DFT results

crystal	space group	theory	remark	excess enthalpy over a mechanical mixture of Cm InGaAl2O6 and Cm InGaSc2O6 [meV/atom]
InGaScAlO6	Cm	PBEsol	doubtful: the cell and its end members may not have kept one structure	-38.40